{"compound": "Pb5Ge11", "space_group": "P3m1", "system": "same cell size and shape as Sn5Ge11", "method": "r²SCAN", "mean distance to the nearest neighbour [Å]": 2.533, "mean distance from the Pb site to its 4 nearest neighbours [Å]": 2.637}
{"compound": "LiBiO3", "space_group": "R-3c", "system": "same cell size and shape as LiNbO3", "method": "PBE", "mean distance to the nearest neighbour [Å]": 1.847, "mean distance from the Bi site to its 6 nearest neighbours [Å]": 2.065}
{"compound": "WS2", "system": "freestanding sheet, in-plane strain: -1%, biaxial", "method": "PBE", "mean distance to the nearest neighbour [Å]": 2.422, "height between the outermost atoms [Å]": 3.509, "shortest distance from W to its first shell of neighbours [Å]": 2.400, "longest distance from W to its first shell of neighbours [Å]": 2.758}
{"compound": "GaAs", "space_group": "F-43m", "system": "same cell size and shape as GaP", "method": "r²SCAN", "mean distance to the nearest neighbour [Å]": 2.360, "mean distance from the As site to its 4 nearest neighbours [Å]": 2.360}
{"compound": "ThCr2Si2", "space_group": "I4/mmm", "system": "biaxially strained by +3% in the (001) plane, cell otherwise fixed", "method": "PBEsol", "mean distance to the nearest neighbour [Å]": 2.614, "shortest distance from Th to its first shell of neighbours [Å]": 3.186, "longest distance from Th to its first shell of neighbours [Å]": 3.316}
{"compound": "Sr2H2ClBr", "space_group": "P4mm", "system": "applied [110]–[001] shear of +6.75%", "method": "PBEsol", "mean distance to the nearest neighbour [Å]": 2.634, "shortest distance from H to its first shell of neighbours [Å]": 2.430, "longest distance from H to its first shell of neighbours [Å]": 2.505}
{"compound": "AlB3N2P2", "system": "freestanding sheet, in-plane strain: +1.5%, biaxial", "method": "PBEsol", "mean distance to the nearest neighbour [Å]": 1.625, "height between the outermost atoms [Å]": 3.306, "shortest distance from B to its first shell of neighbours [Å]": 1.392, "longest distance from B to its first shell of neighbours [Å]": 1.723}
{"compound": "SnPt2Se6", "system": "freestanding sheet, same cell size and shape as SnPt2S6", "method": "r²SCAN", "mean distance to the nearest neighbour [Å]": 2.506, "height between the outermost atoms [Å]": 3.164, "mean distance from the Se site to its 3 nearest neighbours [Å]": 2.543}